Computed values

Calculations on the (100) tetragonal PtNi₂Cu₅ surface (space group I4/mmm) (7.2-Å-thick slab) with HSE06 yield a calculated band gap of 0.00 eV.